[GGA-PBEsol] ordered Ga₀.₅In₀.₅As₀.₅Sb₀.₅ [R3m, #160]: lattice parameter a = 4.316 Å, cell length c = 21.13 Å, density ρ = 5.573 g cm⁻³, average nearest-neighbor distance ⟨dNN⟩ = 2.548 Å, minimum interatomic distance = 2.453 Å